Calculated properties

transition-state theory on optB88-vdW//r2SCAN+rVV10 run on clean W(110) surface, reaction HfCl4 → HfCl3* + Cl* at a full inhibitor layer of hexanethiol (bound by HexSH → C6H13S* + ½ H2; 6.1 per nm²), less one molecule per cell,, 10 Pa gas pressure, 1.48 nm² cell (remark: not checked against measurements; from a constrained structure, not a true saddle; the inhibitors move aside, over an unknown barrier; the reference layer relaxed to a lower form; the top may be a constrained point on the way into the layer; with estimated vibrations) finished: Arrhenius activation energy for reaction from the adsorbed state (250 °C) = 1.72 eV, decadic logarithm of the rate coefficient in s⁻¹ for reaction out of the adsorbed state at 250 °C = -4.4, log10 of the backward rate constant (s⁻¹) at 250 °C = -2.2, log10 of the reactive sticking probability at 250 °C = -15.8
rev-vdW-DF2 run on Mo(NH2)(CO) adsorbed on Mo/N-terminated β-Mo2N(001) finished: net Bader charge of the adsorbate = -0.58 e, adsorption-induced work function change at a coverage of one adsorbate per 1.08 nm² = -0.31 eV, upper end of the adsorbate's harmonic vibrational spectrum = 3428 cm⁻¹
a mean-field microkinetic model on RPBE//rev-vdW-DF2 (worse than guessing on published processes) run on thermal ALD of CuAl2 on Al-terminated θ-CuAl2(001) from [CuI]3, then AlI3, then H2, doses: 10 Pa for 2 s then 100 Pa for 10 s then 100 Pa for 10 s, with 5 s purges (remark: this model missed its lab check; growth from the precursor alone may be false; saturation is unsure, as dense layers rebuild the surface; unlimited, CVD-like growth from an endless supply of gas, off the film's composition) finished: net per-cycle Al growth at 300 °C = 0.20 atoms/nm², net per-cycle Cu growth at 300 °C = 0.79 atoms/nm²
B2GP-PLYP-D3(BJ)//ωB97X-D3(BJ) run on cleavage of the BH(OH₂)–H bond in gas-phase BH₂(OH₂) (remark: not checked against measurements; a structure keeps a stray imaginary mode; the neutral has a lower form) finished: BDE(0 K) = 3.80 eV
HSE06 on r2SCAN geometries run on amorphous In-Ga-Zn oxide (In:Ga:Zn = 1:1:2), Zn atom (bonded to 5 O; 3.28 Å from the defect) at an O vacancy holding one H (charge +1; as H on metal; the missing O was bonded to 2 In and 2 Zn; nearest metals Zn at 1.9 Å, In at 2.1 Å, In at 2.5 Å, Zn at 3.0 Å and Ga at 3.4 Å) (remark: such values missed their lab check; a learned potential made the glass) finished: C_Q(⁶⁷Zn) = -28.8 MHz
rev-vdW-DF2 run on solid Ru(C14H16) (C14H16 has SMILES CC(CCc1ccc[cH-]1)c1ccc[cH-]1), hypothetical molecular crystal isostructural with its iron counterpart, space group P21/c, 4 formula units per primitive cell (remark: this method missed its lab check on differences between like compounds; this functional's sublimation energies depend on the pseudopotentials) finished: static sublimation energy without vibrational contributions = 104.5 kJ mol⁻¹, latent heat of sublimation at 298 K, estimated by subtracting 2RT from the static energy = 99.5 kJ mol⁻¹, ΔE (crystal → unrelaxed gas-phase molecules) = 105.4 kJ mol⁻¹, molecular relaxation energy (gas-phase minimum minus isolated molecule at its crystal geometry) = -0.9 kJ mol⁻¹
r2SCAN+rVV10 run on Al_5 supported on CH₃-passivated Si(111), every top-layer Si atom capped by a single CH₃, lowest-energy geometry found, no chemical reaction with the support (remark: this method missed its lab check; may include a change of the surface itself) finished: average adatom–adatom binding energy per atom of the cluster, isolated-adatom reference (positive = attractive) = 1.72 eV, E_detach (one atom to an isolated adatom) = 2.63 eV, energy per metal atom referenced to the bulk phase of the metal = 1.79 eV, energy released per atom on forming the adsorbed cluster from free gas-phase atoms (positive if exothermic) = 1.95 eV, energy to split into supported clusters of 3 and 2 atoms = 3.24 eV
r2SCAN run on PdLaP [P6₃/mmc, #194], r2SCAN-relaxed structure finished: areal ballistic conductance for transport normal to the (0001) plane = 0.0600 ×10¹⁵ S/m², areal ballistic conductance for transport normal to the (101̄0) plane = 0.127 ×10¹⁵ S/m², areal ballistic conductance for transport normal to the (112̄0) plane = 0.126 ×10¹⁵ S/m², areal ballistic conductance for transport normal to the (101̄1) plane = 0.119 ×10¹⁵ S/m²
HSE06 + Boltzmann transport with a constant mean free path run on Cu3Au-type Cu₃Pd, r2SCAN-relaxed structure (remark: not checked against measurements) finished: orbital magnetoresistance with the field perpendicular to the current (three-axis average, field × mean free path = 100 T nm) = 1.5 %, orbital magnetoresistance with the field perpendicular to the current (three-axis average, field × mean free path = 1000 T nm) = 21 %, longitudinal orbital MR (three-axis average, field × mean free path = 100 T nm) = 0.17 %, longitudinal orbital MR (three-axis average, field × mean free path = 1000 T nm) = 3.1 %
r2SCAN+rVV10 run on sulfur-doped phosphorene, sulfur on the phosphorus site, free-standing monolayer (remark: not checked against measurements) finished: formation energy when neutral (from α-S and black P) = 0.80 eV, formation energy when neutral (with P from the monolayer itself and the rest from the elements) = 0.89 eV
HSE06 run on ZnGaInO₄ [P2/m, #10], In vacancy, Ga and Zn ordered in rows, charge 0, spin 1/2, on the In site with 6 O at a mean 2.19 Å, about C1 symmetry, nucleus: In with 6 O at 2.08 to 2.39 Å, 3.13 Å from the atom with the most spin (remark: the state is in doubt; the isotropic part lacks core polarization) finished: indium-115 isotropic HFC constant = -21.1 MHz, b(¹¹⁵In) (A∥ = a + 2b) = -0.29 MHz
r2SCAN-D4//ωB97X-D3(BJ) run on Cl⁻ production by DEA to gas-phase LuCl₂ with LuCl as the neutral fragment (remark: not checked against measurements) finished: thermochemical threshold Eth(0 K) = 1.29 eV